Relaxed structures from a DFT study of TaF5 adsorbed on Al-terminated Al3Ta(110) precovered with 7.2 CH3 per nm²

They can include metastable forms and reference structures, such as a clean host or a free molecule. Learned potentials proposed many of the starting structures, and made any amorphous part.

A slab (Al66C10F5H30Ta19), relaxed in rev-vdW-DF2 with the first 48 atoms held:
130
Lattice="10.8783 0 0 -2.7196 12.8247 0 0 0 27.5" pbc="T T F"
Al 1.36 2.138 6
Al 4.079 2.138 6
Al 6.799 2.138 6
Al 9.518 2.138 6
Al -1.36 6.412 6
Al 1.36 6.412 6
Al 4.079 6.412 6
Al 6.799 6.412 6
Al -1.36 10.687 6
Al 1.36 10.687 6
Al 4.079 10.687 6
Al 6.799 10.687 6
Al 0 0 7.36
Ta 2.72 0 7.36
Al 5.439 0 7.36
Ta 8.159 0 7.36
Ta 0 4.275 7.36
Al 2.72 4.275 7.36
Ta 5.439 4.275 7.36
Al 8.159 4.275 7.36
Al 0 8.55 7.36
Ta 2.72 8.55 7.36
Al 5.439 8.55 7.36
Ta 8.159 8.55 7.36
Al 1.36 2.138 8.72
Al 4.079 2.138 8.72
Al 6.799 2.138 8.72
Al 9.518 2.138 8.72
Al -1.36 6.412 8.72
Al 1.36 6.412 8.72
Al 4.079 6.412 8.72
Al 6.799 6.412 8.72
Al -1.36 10.687 8.72
Al 1.36 10.687 8.72
Al 4.079 10.687 8.72
Al 6.799 10.687 8.72
Ta 0 0 10.079
Al 2.72 0 10.079
Ta 5.439 0 10.079
Al 8.159 0 10.079
Al 0 4.275 10.079
Ta 2.72 4.275 10.079
Al 5.439 4.275 10.079
Ta 8.159 4.275 10.079
Ta 0 8.55 10.079
Al 2.72 8.55 10.079
Ta 5.439 8.55 10.079
Al 8.159 8.55 10.079
Al 1.354 10.686 11.331
Al 1.365 2.118 11.397
Al 9.538 2.114 11.383
Al 1.354 6.418 11.445
Al 6.801 6.445 11.41
Al 6.794 10.675 11.436
Al 6.822 2.148 11.472
Al 4.08 2.155 11.475
Al 4.098 6.432 11.468
Al 9.497 6.388 11.471
Al -1.349 10.645 11.47
Al 4.061 10.714 11.463
Ta 8.189 0.011 12.696
Ta 0.04 4.245 12.697
Ta 5.472 4.296 12.722
Ta 2.692 8.579 12.714
Ta 0.017 12.811 12.72
Ta 8.129 8.543 12.862
Al -2.686 12.718 12.909
Al 5.462 0.122 13.01
Al 8.2 4.181 12.954
Al 2.74 4.317 13.033
Al -0.025 8.484 12.999
Al 5.376 8.646 12.955
Al 1.377 10.703 13.898
Al 9.614 2.057 14.037
Al 6.804 6.322 14.016
Al 1.347 2.063 14.064
Al -1.255 6.165 14.241
Al 1.414 6.478 14.233
Al 6.759 10.834 14.221
Al 6.889 2.098 14.324
Al 4.078 2.224 14.294
Al 4.12 6.361 14.292
Al -1.285 10.699 14.285
Al 4.033 10.796 14.256
H 7.944 8.641 15.118
C 7.244 7.784 15.356
H 6.311 8.242 15.705
C 0.064 1.816 15.799
C 9.265 5.515 16.118
H 0.101 0.788 16.186
H 10.045 2.312 16.231
H 8.301 4.987 16.205
C 1.168 6.996 16.173
H 7.743 7.289 16.199
C -0.777 10.427 16.219
C 3.448 10.97 16.183
C 7.041 2.158 16.329
H 0.862 2.398 16.306
C 3.676 2.476 16.256
H -0.815 4.779 16.305
C 4.36 6.353 16.293
H 0.236 7.553 16.344
H 0.287 10.15 16.326
C 6.756 10.942 16.279
H 2.39 11.265 16.308
H 2.835 3.175 16.407
H 2.002 7.666 16.427
H 6.479 11.991 16.445
H 5.335 5.922 16.572
H 5.979 10.239 16.602
H 7.766 10.68 16.607
H 8.031 1.856 16.704
H 6.813 3.156 16.734
H 3.584 5.715 16.745
H 4.281 7.352 16.748
H -1.344 9.624 16.718
H 3.571 10.013 16.716
H 4.04 11.742 16.698
H 6.322 1.444 16.761
H 3.431 1.525 16.755
H 4.541 2.926 16.762
H -0.913 11.36 16.792
H 1.185 6.134 16.857
H 9.323 6.274 16.912
F 8.197 12.19 18.598
F 7.94 9.539 18.719
F 5.561 12.428 18.659
F 5.322 9.795 18.786
Ta 6.767 11.004 18.98
F 6.829 11.091 20.827

A slab (Al66C10F5H30Ta19), relaxed in rev-vdW-DF2 with the first 48 atoms held:
130
Lattice="10.8783 0 0 -2.7196 12.8247 0 0 0 27.5" pbc="T T F"
Al 1.36 2.138 6
Al 4.079 2.138 6
Al 6.799 2.138 6
Al 9.518 2.138 6
Al -1.36 6.412 6
Al 1.36 6.412 6
Al 4.079 6.412 6
Al 6.799 6.412 6
Al -1.36 10.687 6
Al 1.36 10.687 6
Al 4.079 10.687 6
Al 6.799 10.687 6
Al 0 0 7.36
Ta 2.72 0 7.36
Al 5.439 0 7.36
Ta 8.159 0 7.36
Ta 0 4.275 7.36
Al 2.72 4.275 7.36
Ta 5.439 4.275 7.36
Al 8.159 4.275 7.36
Al 0 8.55 7.36
Ta 2.72 8.55 7.36
Al 5.439 8.55 7.36
Ta 8.159 8.55 7.36
Al 1.36 2.138 8.72
Al 4.079 2.138 8.72
Al 6.799 2.138 8.72
Al 9.518 2.138 8.72
Al -1.36 6.412 8.72
Al 1.36 6.412 8.72
Al 4.079 6.412 8.72
Al 6.799 6.412 8.72
Al -1.36 10.687 8.72
Al 1.36 10.687 8.72
Al 4.079 10.687 8.72
Al 6.799 10.687 8.72
Ta 0 0 10.079
Al 2.72 0 10.079
Ta 5.439 0 10.079
Al 8.159 0 10.079
Al 0 4.275 10.079
Ta 2.72 4.275 10.079
Al 5.439 4.275 10.079
Ta 8.159 4.275 10.079
Ta 0 8.55 10.079
Al 2.72 8.55 10.079
Ta 5.439 8.55 10.079
Al 8.159 8.55 10.079
Al 4.056 2.141 11.407
Al 6.797 2.143 11.361
Al 9.523 2.163 11.447
Al 4.066 6.408 11.368
Al 6.805 6.413 11.371
Al 4.081 10.676 11.36
Al 1.338 2.136 11.496
Al -1.339 6.429 11.465
Al 1.362 6.409 11.488
Al -1.341 10.668 11.457
Al 1.374 10.687 11.488
Al 6.792 10.692 11.461
Ta 2.734 0.002 12.66
Ta 8.152 8.534 12.681
Ta 5.378 4.273 12.756
Al 8.141 4.364 12.81
Ta 2.783 8.558 12.826
Al 5.433 0.04 12.934
Ta 8.151 0.057 12.931
Ta -0.02 4.316 12.851
Al 5.494 8.507 12.874
Al 0.031 8.607 13.008
Al 8.185 12.697 12.976
Al 2.653 4.207 13.112
Al 4.065 10.655 13.925
Al 6.753 2.3 13.994
Al 4.059 6.42 14.006
Al 6.826 6.384 14.035
Al 4.046 2.018 14.116
Al 9.549 2.085 14.063
Al 1.42 1.852 14.283
Al 1.354 6.436 14.327
Al -1.388 6.648 14.283
Al 6.777 10.538 14.262
Al -1.402 10.61 14.276
Al 1.261 11.006 14.299
H -0.285 4.448 15.11
C 3.503 9.102 15.265
C 8.509 0.562 15.424
C 9.911 3.587 15.364
F 6.796 5.572 15.643
H 4.326 8.47 15.61
F 6.852 2.904 15.709
H 8.971 4.044 15.694
Ta 5.092 4.192 15.702
H 2.556 8.735 15.671
H 7.534 0.2 15.776
F 4.452 6.263 15.78
H 6.552 12.697 15.795
H 3.644 10.037 15.858
H 8.641 1.496 16.003
H 5.213 1.075 16.122
F 3.235 4.166 16.126
C 1.13 1.451 16.239
C 4.539 1.935 16.232
H -0.451 3.134 16.219
C 6.413 10.342 16.248
C 1.744 11.344 16.229
C 1.455 6.561 16.331
C 9.226 6.834 16.268
C -1.22 10.309 16.262
H 1.796 0.595 16.44
H 3.518 1.588 16.433
H 2.721 11.835 16.379
H 0.12 1.12 16.52
H 8.22 7.231 16.465
H 6.473 9.268 16.494
H -0.268 9.835 16.535
H -0.934 7.573 16.639
H -2.016 9.623 16.568
H 5.438 10.718 16.591
H 0.977 12.046 16.589
H 2.478 6.464 16.706
H 1.057 7.527 16.681
H 0.853 5.769 16.799
H 7.176 10.857 16.849
H -1.312 11.243 16.838
H 1.416 2.283 16.903
H 9.342 5.91 16.85
H 1.716 10.463 16.885
H 4.847 2.386 17.195
F 5.685 4.402 17.51

A slab (Al66C10F5H30Ta19), relaxed in rev-vdW-DF2 with the first 48 atoms held:
130
Lattice="10.8783 0 0 -2.7196 12.8247 0 0 0 27.5" pbc="T T F"
Al 1.36 2.138 6
Al 4.079 2.138 6
Al 6.799 2.138 6
Al 9.518 2.138 6
Al -1.36 6.412 6
Al 1.36 6.412 6
Al 4.079 6.412 6
Al 6.799 6.412 6
Al -1.36 10.687 6
Al 1.36 10.687 6
Al 4.079 10.687 6
Al 6.799 10.687 6
Al 0 0 7.36
Ta 2.72 0 7.36
Al 5.439 0 7.36
Ta 8.159 0 7.36
Ta 0 4.275 7.36
Al 2.72 4.275 7.36
Ta 5.439 4.275 7.36
Al 8.159 4.275 7.36
Al 0 8.55 7.36
Ta 2.72 8.55 7.36
Al 5.439 8.55 7.36
Ta 8.159 8.55 7.36
Al 1.36 2.138 8.72
Al 4.079 2.138 8.72
Al 6.799 2.138 8.72
Al 9.518 2.138 8.72
Al -1.36 6.412 8.72
Al 1.36 6.412 8.72
Al 4.079 6.412 8.72
Al 6.799 6.412 8.72
Al -1.36 10.687 8.72
Al 1.36 10.687 8.72
Al 4.079 10.687 8.72
Al 6.799 10.687 8.72
Ta 0 0 10.079
Al 2.72 0 10.079
Ta 5.439 0 10.079
Al 8.159 0 10.079
Al 0 4.275 10.079
Ta 2.72 4.275 10.079
Al 5.439 4.275 10.079
Ta 8.159 4.275 10.079
Ta 0 8.55 10.079
Al 2.72 8.55 10.079
Ta 5.439 8.55 10.079
Al 8.159 8.55 10.079
Al 4.081 2.137 11.409
Al 6.81 2.149 11.352
Al 9.534 2.168 11.44
Al -1.355 6.419 11.439
Al 4.059 6.42 11.398
Al 6.785 6.426 11.379
Al 1.374 10.652 11.386
Al 1.354 2.129 11.491
Al 1.358 6.394 11.481
Al -1.343 10.666 11.45
Al 4.084 10.707 11.482
Al 6.795 10.691 11.46
Ta 8.141 8.53 12.678
Ta 0.077 12.799 12.675
Ta -0.011 4.304 12.828
Ta 5.389 4.285 12.764
Al 8.145 4.386 12.804
Ta 2.713 8.551 12.84
Al 5.512 0.03 12.946
Ta 8.223 0.088 12.894
Al -0.034 8.516 12.864
Al 5.436 8.592 13.022
Al -2.641 12.726 12.953
Al 2.677 4.191 13.09
Al 6.8 2.297 13.971
Al 6.818 6.41 14.043
Al 1.38 10.791 13.97
Al 4.102 2.012 14.124
Al 9.61 2.094 14.05
Al 4.063 6.45 14.075
Al 6.886 10.536 14.234
Al 1.472 1.855 14.283
Al 1.351 6.309 14.301
Al -1.385 6.636 14.26
Al -1.308 10.746 14.278
Al 4.192 10.842 14.298
H -0.27 4.493 15.095
H 2.403 8.49 15.172
C 9.931 3.629 15.33
C 1.616 9.284 15.286
C 8.616 0.609 15.397
H 0.672 8.781 15.509
F 6.837 5.567 15.647
F 6.922 2.891 15.686
H 8.983 4.071 15.657
Ta 5.162 4.173 15.711
H 7.607 0.432 15.777
F 4.488 6.232 15.839
H 6.549 12.638 15.77
H 8.915 1.512 15.968
H 5.291 0.968 16.076
C 4.627 1.837 16.207
H -0.435 3.17 16.184
F 3.322 4.086 16.158
C 9.285 6.888 16.244
H 1.948 9.816 16.185
C 6.761 9.974 16.175
C 1.188 1.547 16.254
C 1.482 6.279 16.316
H 5.886 9.323 16.318
H 7.656 9.359 16.341
C -1.044 10.832 16.275
C 3.854 11.036 16.281
H 1.865 0.717 16.509
H 3.613 1.498 16.455
H 8.244 7.131 16.491
H -0.985 7.76 16.527
H -0.086 11.319 16.521
H 2.94 11.605 16.52
H 0.185 1.212 16.554
H 1.179 5.281 16.666
H 2.503 6.451 16.674
H -1.845 11.439 16.723
H 4.694 11.561 16.749
H 0.832 7.015 16.796
H -1.064 9.847 16.762
H 3.786 10.059 16.782
H 1.461 2.422 16.863
H 9.592 6.036 16.866
H 6.738 10.761 16.942
H 4.982 2.305 17.144
F 5.776 4.338 17.517

A slab (Al66C10F5H30Ta19), relaxed in rev-vdW-DF2 with the first 48 atoms held:
130
Lattice="10.8783 0 0 -2.7196 12.8247 0 0 0 27.5" pbc="T T F"
Al 1.36 2.138 6
Al 4.079 2.138 6
Al 6.799 2.138 6
Al 9.518 2.138 6
Al -1.36 6.412 6
Al 1.36 6.412 6
Al 4.079 6.412 6
Al 6.799 6.412 6
Al -1.36 10.687 6
Al 1.36 10.687 6
Al 4.079 10.687 6
Al 6.799 10.687 6
Al 0 0 7.36
Ta 2.72 0 7.36
Al 5.439 0 7.36
Ta 8.159 0 7.36
Ta 0 4.275 7.36
Al 2.72 4.275 7.36
Ta 5.439 4.275 7.36
Al 8.159 4.275 7.36
Al 0 8.55 7.36
Ta 2.72 8.55 7.36
Al 5.439 8.55 7.36
Ta 8.159 8.55 7.36
Al 1.36 2.138 8.72
Al 4.079 2.138 8.72
Al 6.799 2.138 8.72
Al 9.518 2.138 8.72
Al -1.36 6.412 8.72
Al 1.36 6.412 8.72
Al 4.079 6.412 8.72
Al 6.799 6.412 8.72
Al -1.36 10.687 8.72
Al 1.36 10.687 8.72
Al 4.079 10.687 8.72
Al 6.799 10.687 8.72
Ta 0 0 10.079
Al 2.72 0 10.079
Ta 5.439 0 10.079
Al 8.159 0 10.079
Al 0 4.275 10.079
Ta 2.72 4.275 10.079
Al 5.439 4.275 10.079
Ta 8.159 4.275 10.079
Ta 0 8.55 10.079
Al 2.72 8.55 10.079
Ta 5.439 8.55 10.079
Al 8.159 8.55 10.079
Al 1.37 2.125 11.334
Al 1.351 10.684 11.329
Al 6.809 6.443 11.403
Al 6.79 10.676 11.445
Al 6.817 2.144 11.457
Al 9.548 2.104 11.468
Al 4.074 2.159 11.467
Al 1.352 6.422 11.452
Al 4.099 6.436 11.462
Al 9.504 6.382 11.498
Al -1.364 10.649 11.469
Al 4.054 10.712 11.464
Ta 8.159 -0.001 12.702
Ta 0.069 4.219 12.702
Ta 5.478 4.299 12.711
Ta 2.687 8.58 12.716
Ta 0.005 12.807 12.714
Ta 8.127 8.534 12.848
Al 5.374 8.657 12.949
Al 5.442 0.113 13.003
Al 8.217 4.124 12.962
Al 2.773 4.341 13.012
Al -0.033 8.465 13.005
Al -2.707 12.768 12.953
Al 1.404 2.127 13.907
Al 1.36 10.693 13.898
Al 6.833 6.291 14.002
Al 1.42 6.455 14.234
Al 6.75 10.847 14.235
Al 9.588 1.999 14.306
Al 6.831 2.118 14.288
Al 4.07 2.206 14.272
Al -1.225 6.052 14.312
Al 4.134 6.356 14.287
Al -1.308 10.681 14.269
Al 4.017 10.812 14.26
H 7.948 8.625 15.068
C 7.232 7.779 15.312
H 6.302 8.248 15.65
C 10.154 1.698 16.221
C 3.545 2.274 16.22
C 9.252 5.583 16.22
C 1.182 7.044 16.155
H 7.723 7.301 16.169
C -0.798 10.494 16.212
C 3.418 11.023 16.179
H 0.158 1.038 16.291
C 6.86 2.424 16.278
C 4.374 6.34 16.284
H 0.261 7.626 16.306
C 6.741 10.816 16.29
H 2.386 11.406 16.277
H 2.465 2.17 16.418
H 8.276 5.09 16.352
H 2.03 7.705 16.389
H 0.288 10.357 16.36
H -0.848 4.844 16.468
H 7.824 2.824 16.618
H 6.082 3.146 16.561
H 5.337 5.885 16.564
H 5.84 10.247 16.55
H 7.678 10.339 16.593
H 6.673 11.874 16.568
H 4.039 1.433 16.737
H -0.469 2.645 16.722
H 3.877 3.215 16.683
H 3.579 5.722 16.731
H 4.32 7.338 16.746
H -1.279 9.631 16.701
H 3.455 10.066 16.725
H 4.06 11.752 16.699
H 9.348 1.219 16.799
H 6.678 1.481 16.819
H -1.072 11.409 16.765
H 1.181 6.202 16.863
H 9.329 6.404 16.948
F 7.862 9.013 18.521
F 5.253 9.28 18.536
F 8.147 11.634 18.838
F 5.505 11.902 18.831
Ta 6.692 10.437 18.978
F 6.675 10.227 20.815

A slab (Al66C10F5H30Ta19), relaxed in rev-vdW-DF2 with the first 48 atoms held:
130
Lattice="10.8783 0 0 -2.7196 12.8247 0 0 0 27.5" pbc="T T F"
Al 1.36 2.138 6
Al 4.079 2.138 6
Al 6.799 2.138 6
Al 9.518 2.138 6
Al -1.36 6.412 6
Al 1.36 6.412 6
Al 4.079 6.412 6
Al 6.799 6.412 6
Al -1.36 10.687 6
Al 1.36 10.687 6
Al 4.079 10.687 6
Al 6.799 10.687 6
Al 0 0 7.36
Ta 2.72 0 7.36
Al 5.439 0 7.36
Ta 8.159 0 7.36
Ta 0 4.275 7.36
Al 2.72 4.275 7.36
Ta 5.439 4.275 7.36
Al 8.159 4.275 7.36
Al 0 8.55 7.36
Ta 2.72 8.55 7.36
Al 5.439 8.55 7.36
Ta 8.159 8.55 7.36
Al 1.36 2.138 8.72
Al 4.079 2.138 8.72
Al 6.799 2.138 8.72
Al 9.518 2.138 8.72
Al -1.36 6.412 8.72
Al 1.36 6.412 8.72
Al 4.079 6.412 8.72
Al 6.799 6.412 8.72
Al -1.36 10.687 8.72
Al 1.36 10.687 8.72
Al 4.079 10.687 8.72
Al 6.799 10.687 8.72
Ta 0 0 10.079
Al 2.72 0 10.079
Ta 5.439 0 10.079
Al 8.159 0 10.079
Al 0 4.275 10.079
Ta 2.72 4.275 10.079
Al 5.439 4.275 10.079
Ta 8.159 4.275 10.079
Ta 0 8.55 10.079
Al 2.72 8.55 10.079
Ta 5.439 8.55 10.079
Al 8.159 8.55 10.079
Al 6.785 10.687 11.342
Al 1.381 2.117 11.383
Al 9.543 2.123 11.397
Al 6.809 6.425 11.384
Al -1.381 10.685 11.441
Al 1.349 10.701 11.406
Al 4.087 2.15 11.462
Al 6.821 2.141 11.455
Al 1.313 6.402 11.456
Al 4.075 6.416 11.464
Al 4.068 10.679 11.488
Al 9.492 6.394 11.651
Ta 5.488 4.287 12.708
Ta 2.647 8.542 12.72
Ta 8.046 8.605 12.739
Ta 5.475 12.82 12.71
Ta 0.038 4.165 12.793
Ta 0.042 12.812 12.836
Al 5.497 0.058 12.938
Al -0.08 8.56 12.918
Al -2.684 12.79 12.945
Al 8.187 4.2 12.99
Al 2.762 4.368 12.995
Al 5.331 8.506 12.972
Al 6.695 10.716 13.899
Al 1.419 2.082 14.039
Al 6.785 6.365 13.962
Al 1.381 10.6 14.022
Al 9.531 2.019 14.079
Al 4.131 2.35 14.241
Al 1.212 6.421 14.193
Al -1.495 10.615 14.235
Al 6.823 2.074 14.293
Al 4.06 6.431 14.316
Al 4.074 10.61 14.332
H 8.418 8.455 14.836
C 7.954 7.464 15.141
H 3.059 0.028 15.242
Al -0.608 4.635 15.354
H 8.81 6.893 15.505
C 1.029 11.995 15.45
H 1.986 12.434 15.762
F 1.279 1.408 15.885
H 7.32 7.765 15.992
F 9.752 1.929 16.061
C 0.796 6.919 16.137
C 3.759 2.814 16.176
H -0.153 7.473 16.229
C -1.686 10.596 16.246
C 6.774 1.744 16.281
H 2.881 3.472 16.264
C 4.241 6.511 16.32
H 1.605 7.64 16.345
C 4.092 10.567 16.341
H 0.565 11.471 16.297
H 7.844 4.968 16.354
H 7.541 0.987 16.492
H 4.63 3.4 16.507
H 8.178 10.258 16.52
H 5.808 1.348 16.622
F 0.52 3.748 16.638
C 8.867 4.878 16.75
H 5.222 6.142 16.662
H 4.116 7.545 16.679
H -0.982 9.894 16.725
H 4.965 9.987 16.689
H -1.528 11.586 16.698
H 3.639 1.951 16.846
H 3.475 5.886 16.807
H 3.193 10.093 16.766
H 4.18 11.583 16.757
H 6.991 2.65 16.867
H 0.842 6.171 16.946
H 8.867 4.005 17.423
H 9.059 5.759 17.383
Ta 0.291 1.912 17.553
H 6.957 12.487 17.571
C 9.728 0.52 18.265
F 1.665 0.946 18.338
H 8.724 0.964 18.329
F 0.068 3.016 19.029
H 10.044 0.164 19.258

A slab (Al66C10H30Ta18), relaxed in rev-vdW-DF2 with the first 48 atoms held:
124
Lattice="10.8783 0 0 -2.7196 12.8247 0 0 0 27.5" pbc="T T F"
Al 1.36 2.138 6
Al 4.079 2.138 6
Al 6.799 2.138 6
Al 9.518 2.138 6
Al -1.36 6.412 6
Al 1.36 6.412 6
Al 4.079 6.412 6
Al 6.799 6.412 6
Al -1.36 10.687 6
Al 1.36 10.687 6
Al 4.079 10.687 6
Al 6.799 10.687 6
Al 0 0 7.36
Ta 2.72 0 7.36
Al 5.439 0 7.36
Ta 8.159 0 7.36
Ta 0 4.275 7.36
Al 2.72 4.275 7.36
Ta 5.439 4.275 7.36
Al 8.159 4.275 7.36
Al 0 8.55 7.36
Ta 2.72 8.55 7.36
Al 5.439 8.55 7.36
Ta 8.159 8.55 7.36
Al 1.36 2.138 8.72
Al 4.079 2.138 8.72
Al 6.799 2.138 8.72
Al 9.518 2.138 8.72
Al -1.36 6.412 8.72
Al 1.36 6.412 8.72
Al 4.079 6.412 8.72
Al 6.799 6.412 8.72
Al -1.36 10.687 8.72
Al 1.36 10.687 8.72
Al 4.079 10.687 8.72
Al 6.799 10.687 8.72
Ta 0 0 10.079
Al 2.72 0 10.079
Ta 5.439 0 10.079
Al 8.159 0 10.079
Al 0 4.275 10.079
Ta 2.72 4.275 10.079
Al 5.439 4.275 10.079
Ta 8.159 4.275 10.079
Ta 0 8.55 10.079
Al 2.72 8.55 10.079
Ta 5.439 8.55 10.079
Al 8.159 8.55 10.079
Al 6.792 2.114 11.358
Al 1.404 6.401 11.443
Al 4.1 6.405 11.366
Al 6.813 6.432 11.377
Al 4.041 10.675 11.37
Al 1.338 2.145 11.472
Al 4.071 2.143 11.451
Al 9.505 2.144 11.498
Al -1.342 6.435 11.462
Al -1.345 10.697 11.457
Al 6.79 10.711 11.465
Al 1.343 10.652 11.629
Ta 2.676 0.056 12.733
Ta 0.028 4.321 12.699
Ta 5.489 4.279 12.737
Ta 8.179 8.568 12.715
Ta 2.8 8.458 12.752
Ta 8.066 0.012 12.858
Al 8.205 4.361 12.924
Al 5.499 8.588 12.931
Al 2.634 12.821 12.877
Al 2.729 4.23 12.976
Al 0.027 8.417 12.978
Al 10.821 0.016 13.075
Al 6.851 2.144 13.934
Al 4.051 10.645 13.926
Al 4.175 6.384 13.96
Al 6.838 6.474 13.988
Al -1.25 10.657 14.173
Al 1.378 2.095 14.285
Al 4.137 2.299 14.284
Al 9.605 2.485 14.283
Al 1.429 6.297 14.29
Al 9.528 6.354 14.327
Al 6.797 10.63 14.287
H 2.291 8.758 14.86
C 2.85 9.691 15.194
Al 0.648 12.44 15.171
C 7.432 0.543 15.304
H 2.041 10.323 15.58
H 3.965 12.631 15.616
H 8.399 0.299 15.754
H 7.131 1.456 15.882
H 3.459 9.328 16.039
C 9.055 2.95 16.168
H 8.078 3.458 16.235
H 4.605 3.785 16.242
C -0.99 10.297 16.159
C 1.071 1.752 16.266
C 4.346 2.712 16.258
C 1.777 6.231 16.277
C 9.277 6.457 16.32
C 6.528 10.531 16.284
H 0.189 1.113 16.434
H -1.802 9.589 16.379
H -0.045 9.777 16.387
H 9.809 3.695 16.463
H 2.849 6.283 16.536
H 8.269 6.111 16.611
H -1.513 7.506 16.64
H 6.771 9.515 16.636
H 5.495 10.756 16.598
H 1.928 1.218 16.703
H 5.184 2.182 16.736
H 1.381 5.294 16.699
H 1.282 7.073 16.788
H 7.188 11.237 16.815
H 9.076 2.137 16.906
H 3.461 2.582 16.893
H 0.935 2.673 16.852
H -0.873 5.861 16.887
H -1.105 11.136 16.865
C 1.377 12.342 17.01
H 2.421 12.688 17.046
H 1.341 11.322 17.415
H 3.522 0.163 17.691
